Zr3Pt (Cmcm, No. 63) was studied in N12, where its density of states within about 0.2 eV of the Fermi level equals 1.058 states/eV per atom.

Li3BiSe4 (I4/mmm) was studied in r2SCAN meta-GGA, where its density of states within about 0.2 eV of the Fermi level equals 0.841 states/eV per atom.

Within vdW-DF-C09, CoAgCu3 (R3m, No. 160) (-1% biaxial strain in the (0001) plane) is found to have a density of states within about 0.2 eV of the Fermi level of 0.589 states/eV per atom, a spin polarisation near the Fermi level of -48.11 % and a largest spin moment on one atom of 1.538 μB.

CdAg3 (P63/mmc, No. 194) (on the lattice of PdAg3) was studied in vdW-DF2, where its density of states within about 0.2 eV of the Fermi level equals 0.270 states/eV per atom.

Fe6InSb (P4/mmm) (+3.6% biaxial strain in the (001) plane, other dimensions held) was studied in HSE12, where its density of states within about 0.2 eV of the Fermi level equals 0.383 states/eV per atom, its spin polarisation near the Fermi level equals -54.97 % and its largest spin moment on one atom equals 3.333 μB.

hafnium ditelluride (HfTe2) (P63mc, No. 186) was studied in MS-PBEl, where its density of states within about 0.2 eV of the Fermi level equals 0.250 states/eV per atom.

Hf2CoNi3Si4 (Cm) (+2.25% shear strain between [001] and [010]) was studied in DFT-LDA, where its density of states within about 0.2 eV of the Fermi level equals 0.679 states/eV per atom.

La3Cu2Ge4 (C2/m, No. 12) was studied in r2SCAN meta-GGA, where its density of states within about 0.2 eV of the Fermi level equals 0.425 states/eV per atom.

LaZrN2 (R-3m, No. 166) (+1.5% biaxial strain in the (0001) plane) was studied in DFT (PBEsol), where its density of states within about 0.2 eV of the Fermi level equals 0.265 states/eV per atom, its mean Fermi velocity equals 7.503 10⁵ m/s, its energy relative to the unstrained cell equals 6.148 meV/atom and its mean in-plane stress, positive in tension equals 4.605 GPa.

Within r2SCAN+rVV10, Cr2Fe5Ni (I4/mmm, No. 139) (remark: doubtful) is found to have a density of states within about 0.2 eV of the Fermi level of 0.537 states/eV per atom, a spin polarisation near the Fermi level of -86.37 % and a largest spin moment on one atom of 3.067 μB.

Within r2SCAN meta-GGA, Ta2Se3 (P21/m, No. 11) (+1.5% biaxial strain in the (100) plane) is found to have a density of states within about 0.2 eV of the Fermi level of 0.406 states/eV per atom, an energy relative to the unstrained cell of 4.109 meV/atom and a mean in-plane stress, positive in tension of 2.094 GPa.

Within WC, HfZr2Cu (P4/mmm) is found to have a density of states within about 0.2 eV of the Fermi level of 0.807 states/eV per atom.

Within DFT (PBEsol), CoPd3Ni4 (I4/mmm) is found to have a density of states within about 0.2 eV of the Fermi level of 1.375 states/eV per atom, a spin polarisation near the Fermi level of -73.86 %, a largest spin moment on one atom of 1.903 μB, a magnetocrystalline anisotropy (positive for an easy axis) of 0.013 meV/atom, a magnetocrystalline anisotropy per volume (positive for an easy axis) of 0.174 MJ/m³ and an orbital moment of the most magnetic element of 0.099 μB.

Within OFR2, ZrNbC2 (P-6m2, No. 187) (at 5 GPa) is found to have a density of states within about 0.2 eV of the Fermi level of 0.504 states/eV per atom and a mean Fermi velocity of 4.442 10⁵ m/s.

SrZn2Sn2 (P21/m, No. 11) was studied in DFT (PBEsol), where its density of states within about 0.2 eV of the Fermi level equals 0.196 states/eV per atom.

Within rev-vdW-DF2, NbMo2Se4Te2 (P-6m2, No. 187) (-0.8% uniaxial strain along [11-20]) is found to have a density of states within about 0.2 eV of the Fermi level of 0.452 states/eV per atom, a spin polarisation near the Fermi level of -7.30 %, a largest spin moment on one atom of 0.202 μB, an energy relative to the unstrained cell of 0.475 meV/atom and a uniaxial stress, positive in tension of -0.559 GPa.